With r2SCAN, we obtain for ordered Hf0.5Zr0.5O2 (Pc, no. 7) (-0.5% biaxial strain in the (001) plane) a V/N of 11 Å^3/atom.